Computed values

Formula & Symmetry & Method & Bulk modulus [GPa] \\
\hline
C15 ThMg$_{2}$ & - & r²SCAN & 52 \\
rhombohedral ordered Sn$_{0.125}$Ge$_{0.125}$Si$_{0.75}$ & R3m, #160 & GGA-PBE & 75 \\